Formula, Symmetry, Case, Method, Total energy with respect to the R-3m configuration with 14% unlike-atom pairs [meV per atom]
Mg4Zn3O7, R-3m, R-3m order with 29% unlike pairs, r2SCAN, -0.968